amorphous HfO2 with 6.7 OH per nm², reaction O-H* + HfCp2Me2 → O-Hf(C5H5)Me2* + CpH (HfCp2Me2 = bis(cyclopentadienyl)dimethylhafnium) at a full inhibitor layer of bis(dimethylamino)dimethylsilane (bound by SiMe2(NMe2)2 + H* → SiC4H12N* + C2H7N; 1.7 per nm²), less one molecule per cell,, 1.19 nm² cell, gas at 10 Pa / transition-state theory on rev-vdW-DF2//r2SCAN+rVV10 (remark: not checked against measurements; from a constrained structure, not a true saddle; one patch of a glass that a learned potential made; with estimated vibrations) / log10 of the rate constant of the reaction from the adsorbed state in s⁻¹ (250 °C): -6.6